Crystal, Case, Method, Remark, Nuclear quadrupole interaction constant C_Q(¹¹⁵In) [MHz], Quadrupolar asymmetry
amorphous InGaZnO₄ quenched at 3 K/ps, "In atom (bonded to 5 O at 2.07 to 2.17 Å), quenched structure 7, no defects", DFT (r2SCAN), "such values missed their lab check, which had only other elements; a learned potential made the glass", -136, 0.51